DFT results

Crystal, Space group, Case, Functional, Remark, Result
W2MoN3(11-20) surface, P-6m2, 8.5 Å thick film, GGA-PBEsol, -, E_vac − EF 4.51 eV
ZnCdIn4O8, F-43m, -, PBE0@PBE, -, theoretical band gap 3.11 eV
BaEuSi4, P-3m1, "neutral C interstitial defect, 24-atom simulation cell, with respect to the elemental phases", r²SCAN, doubtful: it includes the strain energy of another functional's geometry, formation energy 2.18 eV
Hf2ZrTiWN5, Imm2, -, LDA, -, cell volume per atom 10.6 Å3/atom